Simulation summary

formula & symmetry & system & theory & D(E) averaged from about 0.4 eV below to about 0.4 eV above E_F [states/eV per atom] \\
\hline
IrNiCu2Al4 & #35 & - & HISS & 0.213 \\
Mg2ScZrAu2Ag2 & #115 & - & AM05 & 0.556 \\
La2PdCu3Al4 & #115 & tin dopant on an aluminum site (site 1 of 3), sublattice concentration 1/16 & r²SCAN & 0.594 \\
Sr2MgGa7 & #115 & neutral vacant gallium site (site 4 of 5), supercell size: 30 atoms & WC & 0.335 \\